Simulation summary

Task: estimate the RPBE//rev-vdW-DF2 result for Ru(acac)2(CO)2 adsorbed on Ru(10-15) precovered with 5.9 O per nm² (1.69 nm² cell, acac: acetylacetonate) (remark: the same calculation in rev-vdW-DF2 missed its lab check on clean surfaces; the layer rearranges into a higher form than its reference, and a lower one may exist; an adsorbed state may be short-lived; the search may have missed a lower arrangement of the layer).
Answer: ΔΔE_ads vs. clean surface (positive = weaker binding) 2.01 eV

Task: estimate the r²SCAN+rVV10 result for a surface O atom (bonded to H and Zn; accepting an H bond from N, accepting an H bond from O; 0.6 Å above the adsorbate-free surface's top heavy atom; one of 2 alike) beside intact adsorbed NH3 on hydroxylated wurtzite ZnO(0001), with 5.6 bridging OH per nm² (coverage 0.92 per nm²) (remark: the slab has an unscreened polarization field; a bond of the surface opens).
Answer: d_O-H 0.96 Å, d_O-Zn 1.93 Å, H···A hydrogen-bond length (accepted from O) 1.98 Å and H···A hydrogen-bond length (accepted from N) 1.85 Å

Task: estimate the HSE06 result for In on Hf's site near the interface of amorphous HfO2 on amorphous InGaZn4O7 (1.1 Å into the amorphous HfO2 from interface 2, at a site bonded to 6 O) (remark: one site in one model; involves a charge at which the stack's own anions bond to each other; not converged with the cell's size; this method missed its lab check).
Answer: effective correlation energy U_eff at charge state 0 -0.54 eV

Task: estimate the r²SCAN on r²SCAN+rVV10 geometries result for a surface Si atom (bonded to 3 N, and to C of the adsorbate; 0.2 Å below the adsorbate-free surface's top heavy atom; one of 2 alike) beside reacted SiH3(NiPr2) (split into C6H14NSi (on N and Si), H (on Si) and 2 × H (on N)) on beta-Si3N4 (0001) (clean surface) (adsorbed at a surface density of 0.67 × 10¹⁴ per cm²) (remark: the surface is metastable, as it has a lower form; other products may be lower).
Answer: Bader effective charge of silicon in the ground state 2.97 e and atoms-in-molecules (AIM) charge on Si with the core vacancy present and its charge counted 2.55 e

Task: estimate the ωB97M-V/SMD//B3LYP-D4 result for the aqueous cleavage of the Ge-Ge bond of GeH3-GeH3 (a cluster model of germanium) by HF2⁻ with NH4⁺ (3 further explicit waters, etchant at 1 mol/L, its parts already together, direct path with no adduct) (remark: this method missed its lab check).
Answer: ΔG(separated reactants → reactant complex) at 25 °C 33.0 kJ mol⁻¹, G_rel(TS) referenced to separated reactants, Ge-F bond making, Ge-Ge bond breaking plus H transfer, 25 °C 145.9 kJ mol⁻¹ and G_rel of the product complex (25 °C, reference: infinitely separated reactants) 27.0 kJ mol⁻¹

Task: estimate the r²SCAN ΔSCF on r²SCAN+rVV10 geometries result for a surface Zr atom (bonded to 6 O, and to N of the adsorbate; 1.4 Å below the adsorbate-free surface's top heavy atom) beside intact adsorbed Hf(NMe2)4 on hydroxylated m-ZrO2(-111) slab with 4.5 bridge-bonded OH per nm² of surface (adsorbed at a surface density of 0.75 × 10¹⁴ per cm²) (remark: its lab check passed, but had no case like this; its calibration, in a metal, may not carry over; a bond of the surface opens; less sure for a transition metal in a compound).
Answer: Zr 3d5/2 binding energy (referenced to the vacuum level of the adsorbate-free surface, calibrated to one measured line) 186.02 eV

Task: estimate the PBEsol + spin-orbit coupling + Landauer transport result for Si at the symmetric Σ5 (310)[001] tilt GB in W (bcc) (interstitial solute, 6.3×10¹⁴ atoms/cm²) (remark: the same calculation in r2SCAN missed its lab check on pure metals' clean boundaries; the solute changed the boundary's structure; may not be converged).
Answer: ΔRA relative to the clean boundary 0.41 fΩ m², RA product 1.65 fΩ m², average reflection probability R 57.0 % and Landauer–Büttiker conductance per unit area 0.3464 ×10¹⁵ S/m²

Q: What does DD-PBE0 on HSE06 geometries give for the complex formed by a Mg dopant on a Hf site and a Sc dopant on a Hf site (Mg_{Hf}–Sc_{Hf}) in monoclinic HfO2 (charge 0, spin 1/2, about C1 symmetry, nucleus: Mg with 7 O at 2.00 to 2.44 Å, part of the defect, 2.44 Å from the atom with the most spin)?
A: The net spin within the atom's Voronoi cell is 0.002 electrons.

Q: What does r²SCAN on r²SCAN+rVV10 geometries give for a Si atom (in Cl4Si2; bonded to 2 Cl and Si, and to N of the surface; one of 2 alike) of reacted Si2Cl6 (split into Cl4Si2 (on Al and N) and 2 × Cl (on Al)) on clean AlN(10-10) (adsorbed at a surface density of 1.08 × 10¹⁴ per cm²) (remark: other products may be lower)?
A: The Bader effective charge of silicon in the ground state is 2.18 e, the atoms-in-molecules (AIM) charge on Si with the core vacancy present and its charge counted is 1.45 e and the ΔN_Bader of the adsorbate (core-hole state minus ground state, overestimates charge transfer) is 0.46.

Q: What does harmonic transition-state theory on RPBE//rev-vdW-DF2 give for the decomposition of chemisorbed or physisorbed RuO3 to surface-bound RuO2 and O on Al/Ru-terminated RuAl(110) (remark: the barrier may be far too high, as the top wasn't joined to the reactant; no saddle, as the path falls straight to the products)?
A: The log10 of the forward rate constant in s⁻¹ at 200 °C is 5.9, the log10 of the forward rate constant in s⁻¹ at 300 °C is 7.0, the log10 of the forward rate constant in s⁻¹ at 400 °C is 7.7, the 300 °C reverse rate constant per site at unit coverages, log10(k/s⁻¹) is 4.8 and the log10 of the fraction of gas-phase collisions with the surface that lead to reaction at 300 °C is 0.0.

Q: What does PBE0-D3(BJ)//ωB97X-D3(BJ) (ωB97X-V for some structures) give for the gas-phase ligand exchange MoOCl4 + Al(N(CH3)2)3 → MoO(N(CH3)2)Cl3 + Al(N(CH3)2)2Cl (remark: not checked against measurements)?
A: The activation enthalpy ΔH‡ at 298 K for the singlet pathway from isolated reactants is -91.8 kJ mol⁻¹.

Q: What does PBEsol on rescaled r²SCAN geometries give for an additional S atom in a-Ti35Al15N50 (single-cell result, rate-determining transition state of the easiest path percolating through the periodic cell, local environment N 1.69, Ti 2.28, Ti 2.31, Ti 2.40 Å, without zero-point energy) (remark: not checked against measurements; a most stable site has a host atom moved to another place, and a lower one may have been missed; an unconverged hop may be higher; for H in metallic glasses such barriers are mostly above the measured ones; a learned potential made the glass)?
A: The E_a for diffusion is 4.68 eV.